Computed values

r2SCAN+rVV10 run on clean ZrN(100) surface, etch step *NH + HF(g) → F (on 1 Zr) + *NH-H (HF splitting its H-F bond; once the site has reacted with 1 HF), A = 1.36 nm² per surface cell (remark: not checked against measurements) finished: adsorption energy before reaction (negative if bound) = -1.34 eV, reaction energy (from the separated reactants to the product) = -2.22 eV